Computed values

Nb4W2Mo3 (space group P-3m1) (+0.5% isotropic strain within the (0001) plane) was studied in r²SCAN, where its average volume per atom equals 16.7 Å³ per atom.